1. trigonal Sc$_2$Ge$_2$Te$_5$ (space group P$\bar{3}$m1): HSE06 theoretical width of the largest electronic gap close to E$_F$ 1.031 eV, theoretical E$_{gap}$ (HOMO-LUMO) 1.031 eV
2. orthorhombic AlBN$_2$ (space group Pmc2$_1$), Al-site Cd, 1 in 8: PBE0 theoretical width of the largest electronic gap close to E$_F$ 4.096 eV, theoretical E$_{gap}$ (HOMO-LUMO) 1.222 eV, net spin magnetisation per cell 1 μ_B, max. atomic spin moment m$_s$ 0.224 μ_B